First-principles data

formula & space group & system & theory & remark & result \\
\hline
V₄AgAuS₈ & #8 & external pressure of 3 GPa & rSCAN & - & density of states within about 0.4 eV of the Fermi level 0.565 states/eV per atom \\
C3H5N3O8 & Cmc21 & at 8 GPa & LDA & - & calculated smallest direct gap 3.399 eV \\
BiAsSb2S3Te3 & Pm & - & PET-MAD-S 1.6+D3(BJ) (machine-learned potential) & - & volume 28.6 Å³/atom \\
CuGaOSe & #156 & external pressure of 7.5 GPa & r²SCAN & - & lattice constant a 3.534 Å; lattice constant c 5.795 Å; density 6.045 g/cm³; mean distance to the nearest neighbour 1.997 Å; shortest distance from Se to its first shell of neighbours 2.313 Å; longest distance from Se to its first shell of neighbours 2.381 Å \\
TaIr2Co & Amm2 & on the lattice of MoIr2Co & PBEsol & - & bulk modulus 378 GPa \\
TaW2Ru & Fm-3m & - & WC & - & volume 15.6 Å³/atom \\
P₄SO₆ & #14 & external pressure of 1 GPa & HSE06+D3(BJ) & - & calculated band gap 4.30 eV \\
TiGeO₄ & #82 & under biaxial strain of +1.5% in the (001) plane & HSE06 & - & lattice constant a 5.710 Å; lattice constant c 8.051 Å; density 2.334 g/cm³; mean distance to the nearest neighbour 1.743 Å; shortest distance from O to its first shell of neighbours 1.734 Å; longest distance from O to its first shell of neighbours 1.792 Å \\
Mn₂CoMg & #216 & - & PBEsol+DMFT & - & largest lasting moment of a d shell in the paramagnet 2.897 μB; largest instantaneous moment of a d shell 3.225 μB \\
SnBr₂ & #62 & +1.5% [001] uniaxial strain & LDA & - & mean electron effective mass 0.45 m_e \\
Ge2SnSiO8 & Pmmm & -1% uniaxial strain along [001] & HSE06 & - & calculated smallest direct gap 3.650 eV \\
Li₃MgCr₂Pd₁₈ & #107 & - & r2SCAN+rVV10 & not the ground state & calculated band gap 0.00 eV \\
MgMoF₆ & #163 & - & HSE12s & - & calculated band gap 2.78 eV \\
Au₂Ag₃ & #139 & - & PBEsol & - & formation energy -0.05 eV/atom \\
MgVN₂ & #166 & antiferromagnetic order between adjacent (112̄0) planes & HISS & - & largest spin moment on one atom 0.850 μB \\
InGa7Te3Se5 & P3m1 & -3% biaxial strain in the (0001) plane & rev-vdW-DF2 & - & volume 26.5 Å³/atom \\
Ba₂Cu₂BiAs & #187 & external pressure of 1.5 GPa & r²SCAN & - & density of states within about 0.4 eV of the Fermi level 0.170 states/eV per atom \\
SmHO₂ & #11 & - & N12 & - & largest spin moment on one atom 5.047 μB \\
KFeO₃ & #221 & ↑↑ spin arrangement & mBEEF & - & density of states within about 0.4 eV of the Fermi level 0.388 states/eV per atom; spin polarisation near the Fermi level -57.28 %; largest spin moment on one atom 2.946 μB \\
SrAuSe2 & C2/m & - & r2SCAN+rVV10 & doubtful: the cells may differ in a second way, such as a distortion that only some of them made, so their differences needn't come from the stated change & volume 26.6 Å³/atom \\
C₈H₄As₂ & #14 & external pressure of 2 GPa & r2SCAN+D3(BJ) & - & mean electron effective mass 0.75 m_e \\
TiMoTaC₃ & #156 & -3% [0001] uniaxial strain & PBEsol & - & volume 10.2 Å³/atom \\
ZnAl4As4Te & R3m & on the lattice of ZnAl4As4Se & MACE-MPA-0 (machine-learned potential) & - & shear modulus (Hill average) 30.69 GPa; Young's modulus (Hill average) 82.58 GPa; elastic constant C11 140.0 GPa; elastic constant C12 69.46 GPa; elastic constant C13 58.85 GPa; elastic constant C33 146.4 GPa \\
NbAg2 & Immm & on the lattice of NbPt2 & HSE06 & - & transverse speed of sound in a polycrystal 2.403 km/s; elastic Debye temperature 322.6 K \\